Simulation summary

non-crystalline Ti0.55N0.19Zr0.14Y0.12; DFT (r2SCAN) (remark: a learned potential made the glass; some cells are partly ordered; this method failed its lab check); total thermal conductivity (100 K) 1.43 W/(m K); total thermal conductivity (150 K) 2.03 W/(m K); total thermal conductivity (200 K) 2.58 W/(m K); total thermal conductivity (250 K) 3.12 W/(m K); total thermal conductivity (400 K) 4.76 W/(m K); total thermal conductivity (500 K) 5.88 W/(m K)
non-crystalline S0.54As0.46; a learned potential; density 3.102 g/cm³; number density 36.075 atoms/nm³; mean coordination 2.463